First-principles data

cell of 16 MgO formula units in the NaCl structure with 6 Be substituting for Mg, lowest-energy configuration found, zero stress, space group P1
functional: DFT (PBEsol)
remark: not checked against measurements; the rock-salt cell is probably only metastable; the rock-salt cell is far from its ideal form
lowest zone-centre optical mode frequency (32-atom cell, LO–TO splitting neglected): 99 1/cm

the gas-phase dissociative ionization e⁻ + La(NCO)3 → La(NCO)2⁺ + NCO + 2 e⁻
functional: PBE0-D3(BJ)//ωB97X-D3(BJ)
remark: not checked against measurements
thermochemical onset at 0 K: 10.87 eV

aqueous cleavage of the Si-C bond of Si(OH)2-CH2 in the ring Si(OH)2CH2(SiH2CH2) (a cluster model of SiC or SiCO) by F⁻, associative pathway, 3 additional explicit waters, etchant concentration 1 mol/L
functional: r2SCAN-D4/SMD//B3LYP-D4
remark: this method missed its lab check
free energy of activation ΔG$_{act}$ (25 °C, max. rise from reactants or any prior minimum): 63.2 kJ mol⁻¹
lg(k/s⁻¹) per bond from Eyring theory at 25 °C and c(etchant) = 1 mol/L: 1.7

SiHCl$_3$* → SiCl$_3$* + H* on a NiSi(111) slab (Ni/Si-terminated) with a preadsorbed EtCp coverage of 1.9 nm⁻², supercell area of 1.54 nm²
functional: harmonic transition-state theory on r2SCAN+rVV10//rev-vdW-DF2
remark: the same calculation in rev-vdW-DF2 missed its lab check on clean surfaces' barriers; any barrier to entering the layer is left out; the saddle is mainly another motion than the bond's breaking; may be too fast, as any rise to the separated fragments isn't counted
base-10 logarithm of the reaction probability per incident gas molecule at 300 °C, if not blocked by the layer: -2.0

Hf-N scission by OH⁻ at an oxidized Hf nitride surface (aqueous, cluster model HfF$_3$-NHHf(OH)$_3$), hydrolytic pathway, 1 M etchant, 3 added explicit waters
functional: ωB97M-V/C-PCM//B3LYP-D4
remark: this method missed its lab check; the change with temperature is unreliable; the metal has fewer neighbors than in many solids, so may react far more easily than its film; the metal may hold too few waters; ωB97M-V's barriers on metals are below measured ones; forms with a further bridge, which can be much lower, were left out
lg(k/s⁻¹) per bond from Eyring theory at 80 °C and c(etchant) = 1 mol/L: -2.4

pristine Cu(111), one impact of a neutral 25 eV Kr atom, incidence: normal, aim offset: 0.1 Å from the highest Cu, impact parameters: 0.10 Å (Cu, top) and 1.36 Å (Cu, 2.1 Å below top), slab: 0 K
functional: r2SCAN molecular dynamics
remark: one trajectory, not a mean
largest depth attained by Kr along the inward normal from the uppermost host atom (negative above it): -1.14 Å
minimum projectile–Cu separation during the impact: 1.56 Å
energy of the most energetic Cu recoil in the target: 17.06 eV

amorphous SiO$_2$ with an areal OH density of 4.1 groups/nm², reaction O-H* + O-GeF3* → (O)2GeF2* + HF (later ligand exchange; following O-H* + GeF4 → O-GeF3* + HF; the grafted Ge is bonded to one O and one OH of the surface), 1.45 nm² supercell
functional: r2SCAN+rVV10
remark: not checked against measurements; one patch of a glass that a learned potential made
E$_{rxn}$ to fully separated products: 0.70 eV
E$_{rxn}$, adsorbed final state, no desorption: 0.47 eV
desorption energy of the gas-phase product: 0.23 eV

(0001) surface of GaN with an F : top-Ga ratio of 3 : 4, ligand transfer F* + Si(CH3)4 → CH3* + SiF(CH3)3, which hands CH3 to a top Ga atom (originally bonded to 3 N and 3 F), 1.40 nm² supercell
functional: r2SCAN+rVV10
remark: not checked against measurements; the polar slab has an unscreened field
ΔE$_{ads}$ before reaction (negative if bound): -1.13 eV
reaction energy with products still adsorbed, relative to the separated reactants: -1.68 eV

glassy ZrSiO$_4$, one H2 molecule, at rest in the deepest energy well of a single cell, centered 2.33 Å from the closest atom of the undisturbed matrix, with a closest contact of 2.07 Å between H and O
functional: r2SCAN+rVV10
remark: a learned potential made the glass
maximum guest harmonic frequency in the frozen-host approximation: 4230 1/cm
rigid-host harmonic frequency ω of guest mode 2 (in descending order of frequency): 650 1/cm
ω$_{harm}$ of the guest (3rd highest mode, fixed host): 580 1/cm
4th highest guest harmonic frequency in the frozen-host approximation: 390 1/cm
5th highest guest harmonic frequency in the frozen-host approximation: 320 1/cm
6th highest guest harmonic frequency in the frozen-host approximation: 170 1/cm

cubic diamond (carbon), As-vacancy complex (AsC–VC), total spin moment of 2 μB in the +1 charge state and 1 μB in the 0 charge state
functional: DFT (r2SCAN)
remark: such values missed their lab check
E$_{rel}$ (q = +1, from the q = 0 geometry): 0.05 eV
Huang–Rhys factor for lattice relaxation after the charge-state change 0 → +1, evaluated in charge state +1: 0.49
effective phonon frequency ħΩ for charge state +1 in the +1/0 configuration coordinate diagram: 109 meV
effective phonon frequency ħΩ for charge state 0 in the +1/0 configuration coordinate diagram: 107 meV

pristine Mo(110), band of the torsion of CH3 bonded to three Mo (one mode per cell) at the reacting site before the step Me* → CH2* + H* (earlier: Me is adsorbed alone), 1.1 nm² surface cell
functional: r2SCAN+rVV10
remark: not checked against measurements
integrated IR absorption intensity per cell, polarised along the surface normal: 0.0 km/mol

wurtzite Al$_{0.67}$Sc$_{0.33}$N co-doped with Ca (8.33% of cation sites) and Hf (8.33% of cation sites), cell and ions relaxed to zero stress, single Al$_{24}$Sc$_{16}$Hf$_4$Ca$_4$N$_{48}$ SQS cell
functional: r2SCAN+rVV10
mean u parameter: 0.4094

Ru (ruthenium) (space group #194), ordered alloy with Pb substituting for 1 of 16 Ru atoms, Ru$_{15}$Pb (P$\bar{6}$m2), uncharged cell, stretched in the [0001] direction with all other strains free to relax
functional: DFT (r2SCAN)
remark: run without spin, though a magnetic state lies lower at the highest stress
volume change at 1% tensile strain: 0.5 %
volume change at 2.5% tensile strain: 1.3 %
volume change at 5% tensile strain: 2.7 %
volume change at 7.5% tensile strain: 4.2 %
volume change at 8.8% tensile strain: 4.9 %
volume change at 10% tensile strain: 5.6 %

tetragonal SrTiO3 (space group I4/mcm), Ru on Ti's site, net spin 2 μB at charge +2 and 3 μB at charge +1
functional: HISS
remark: depends on the cell's size; may include a distortion of the host itself
mass-weighted structural difference ΔQ = (Σ m$_i$ ΔR_i²)^½ between charge states +2 and +1: 1.56 amu^½ Å
maximum atomic displacement between charge states +2 and +1: 0.08 Å

Mo$_3$Si (trimolybdenum silicide) (space group #223), germanium impurity atoms dissolved, chemical-potential range limited by precipitation of the pure elements or by vacancies forming spontaneously, without other compounds as competing phases
functional: optB86b-vdW on r2SCAN geometries
remark: the same calculation in r2SCAN missed its lab check; this route is in doubt
activation energy for Mo-vacancy-mediated diffusion at equilibrium under Mo-rich conditions, referenced to the most stable site: 6.28 eV
activation energy for Mo-vacancy-mediated diffusion at equilibrium under Si-rich conditions, referenced to the most stable site: 4.25 eV

substrate-free Hf$_{0.5}$Zr$_{0.5}$O$_2$ film 6 cation layers thick, cut parallel to the (100) plane of the antipolar Pbca crystal, indexing cell: 10.0 × 5.2 × 5.1 Å, cation order: alternating Hf/Zr planes, NH$_3$ coverage: 2 per 27 Å² cell on each face
functional: one-shot HSE06 on r2SCAN+rVV10 orbitals and geometries
remark: not checked against measurements; the bare film is only metastable
binding energy per adsorbed NH$_3$ relative to the pristine film (negative for favorable binding): -1.019 eV

3C-gallium phosphide, Si-Si pair (SiGa–SiGa), lowest-energy configuration for each charge state
functional: DD-r2SCAN
remark: the pair may not be bound; not checked against measurements
lowest diagonal component of the elastic dipole tensor in its principal axes, for charge state +2 and a Fermi level at the valence band edge (positive if it swells the crystal): -2.9 eV
intermediate principal value of the elastic dipole tensor (positive = expansive) for charge state +2, Fermi level at the VBM: -2.7 eV
P$_{max}$(q = +2, E$_F$ = E$_{VBM}$), largest eigenvalue of the elastic dipole tensor (positive = expansion): -2.4 eV

H$_2$O(a) + Cl(a) → HCl(a) + OH(a) on Ni$_2$Al$_3$(10$\bar{1}$1) (Al-terminated)
functional: harmonic transition-state theory on rev-vdW-DF2
remark: this method missed its lab check on barriers
log10 k$_b$ (s⁻¹ per site, unit coverages) at 300 °C: 12.1

exchange reaction SiF$_4$(g) + SiH(CH$_3$)$_3$(g) → SiHF$_3$(g) + SiF(CH$_3$)$_3$(g)
functional: ωB97M-V//ωB97X-D3(BJ)
remark: not checked against measurements
Δ$_r$H(298 K): -12.7 kJ mol⁻¹
reaction free energy ΔG at 100 °C and 1 bar: -18.4 kJ mol⁻¹
reaction free energy ΔG at 200 °C and 1 bar: -19.8 kJ mol⁻¹
reaction free energy ΔG at 300 °C and 1 bar: -21.3 kJ mol⁻¹
reaction free energy ΔG at 400 °C and 1 bar: -22.8 kJ mol⁻¹

gas-phase dissociation AsH(NEtMe)2 → As(NEtMe)2 + H
functional: PBE0-D3(BJ)//ωB97X-D3(BJ)
remark: not checked against measurements
dissociation energy at 0 K: 2.76 eV

reaction AlH(N(CH3)2)* → Al(N(CH3)2)* + H* on Al/Cu-terminated θ-CuAl2(101)
functional: optB88-vdW//rev-vdW-DF2
remark: this method puts whole depositions too far uphill
reaction energy at infinite separation of the adsorbed species: 0.05 eV

rutile GeO2 (P42/mnm) with Ce on 6.25% of the Ge sites (2.2×10²¹ cm⁻³), periodic array of neutral dopants, at the undoped r2SCAN lattice, site symmetry mmm, no spin-orbit coupling
functional: LAK on r2SCAN geometries
remark: not checked against measurements; another form is close in energy, and other methods may prefer it
free carriers per dopant in the host bands: 0.00

CrSi2 (space group P6222), C40 structure, in tension along [2-1-10], other stresses relaxed
functional: DFT (PBEsol)
true axial stress σ$_t$ under 15% tensile strain: 32.1 GPa
true axial stress σ$_t$ under 17.5% tensile strain: 32.5 GPa
true axial stress σ$_t$ under 20% tensile strain: 31.8 GPa

(110) face of GaAs whose topmost Ga atoms each carry one OH and whose topmost As atoms each carry one H, band of the bend of OH bonded to Ga (4 modes per cell) at the reacting site before the step O-H* + SiMe3(NMe2) → O-SiMe3* + HNMe2, 1.4 nm² surface cell
functional: rev-vdW-DF2
remark: not checked against measurements
integrated IR absorption intensity per cell, polarised along the surface normal: 61 km/mol

IrSi (iridium monosilicide) (space group #62), La-on-Ir substitution (LaIr), chemical-potential range limited by precipitation of the pure elements or by vacancies forming spontaneously, without other compounds as competing phases
functional: RPBE on r2SCAN geometries
remark: not checked against measurements
defect formation energy of dissolved La, Ir-rich chemical potentials, bulk La reference: 2.61 eV
defect formation energy of dissolved La, Si-rich chemical potentials, bulk La reference: 1.28 eV

hydroxylated ($\bar{1}$11) surface of monoclinic HfO$_2$ with 2.3 terminal OH/nm² and 2.3 bridging OH/nm², band of the antisymmetric C-H stretch of CH2 bonded to C and Ga (mixed with the antisymmetric C-H stretch of CH3 bonded to C; one mode per cell) at the reacting site after the step O-H* + GaEt3 → O-GaEt2* + C2H6, 1.3 nm² surface cell
functional: r2SCAN+rVV10
remark: the product may have lower forms
mean bond distance of the stretching bonds: 1.096 Å
Cartesian interatomic force constant along the bond: 29.2 eV/Å²

Al(C$_2$H$_5$)$_3$F* → Al(C$_2$H$_5$)$_2$F* + C$_2$H$_5$* on Al/Ru-terminated RuAl(110)
functional: rev-vdW-DF2
transition-state Al–C bond length for the bond being broken: 2.76 Å
magnitude of the imaginary vibrational wavenumber at the saddle point, slab kept rigid: 70 1/cm
total net Bader charge of the adsorbed species in the TS geometry: -0.06 e
zero-point energy correction to the forward activation energy: -0.02 eV

amorphous indium-gallium oxide (3:1 In:Ga), O atom (bonded to 2 In and 1 Ga; 2.85 Å from the defect) at an O vacancy (charge 0; the missing O was bonded to 2 In and 1 Ga; nearest metals In at 1.9 Å, In at 2.1 Å, Ga at 2.1 Å, In at 3.4 Å and In at 3.5 Å)
functional: LAK on r2SCAN geometries
remark: such values missed their lab check; a learned potential made the glass; it may ionize in a larger cell
NQCC C_Q for ¹⁷O: 5.46 MHz

reaction Al(CH3CH(CH2)CH3)* → Al* + CH3CH(CH2)CH3* on Al/Cu-terminated η2-CuAl(001) (axes b < c < a)
functional: r2SCAN+rVV10//rev-vdW-DF2
remark: the same calculation in rev-vdW-DF2 missed its lab check; the barrier may be too low, as DFT didn't follow the whole path
barrier height from the adsorbed reactant to the transition state: 0.40 eV

polar orthorhombic (Pca21) HfO2 with La on 12.5% of the cation sites and compensating vacancies on 3.12% of the O sites, with the dopants filling adjacent cation planes in turn, normal to the polar phase's a axis, stress-free, Hf28La4O62 cell, single domain, axis 1 the long one and 3 along the polarization as counted from fluorite
functional: DFT (LDA)
remark: not checked against measurements
piezoelectric stress coefficient e$_{33}$: -0.55 C/m2
piezoelectric stress coefficient e$_{31}$: -0.13 C/m2
piezoelectric stress coefficient e$_{32}$: -0.70 C/m2
piezoelectric stress coefficient e$_{15}$: 0.15 C/m2
piezoelectric stress coefficient e$_{24}$: 0.87 C/m2

4H-SiC(1$\bar{1}$00)/SiO$_2$ interface structure, C atom (bonded to 4 Si at 1.86 to 1.90 Å; 2.3 Å from the defect's centre; 3.7 Å into the 4H-SiC from the interface) at interstitial H (charge -1; 5.5 Å into the 4H-SiC from the interface) in a stack
functional: PBEsol ΔSCF on HSE06 geometries
remark: atoms' shifts narrowly missed their lab check; one small model of the interface
defect-induced shift in the C 1s binding energy of the same atom: -0.68 eV
C 1s ΔBE, initial-state part (with defect minus without, same atom): -0.67 eV
final-state relaxation contribution to the C 1s BE shift vs. the same atom with no defect: -0.01 eV

hydroxyl-covered wurtzite-type ZnO(0001) bearing 5.6 bridge-bonded OH groups per square nanometer, O atom (bonded to H and O, and to Zn of the surface; donating an H bond to O; one of 2 alike) of intact adsorbed H2O2, surface concentration Γ = 0.92 nm⁻²
functional: r2SCAN ΔSCF on r2SCAN+rVV10 geometries
remark: not checked against measurements; the slab has an unscreened polarization field; at best metastable, as a reacted form is lower; a bond of the surface opens; less sure, as electrons probably drifted into a level that the hole pulls down
ΔBE(O 1s) vs. O bonded to H and O in H$_2$O$_2$(g): -5.07 eV
final-state (screening) part of the O 1s shift relative to O bonded to H and O in gaseous H$_2$O$_2$: -2.97 eV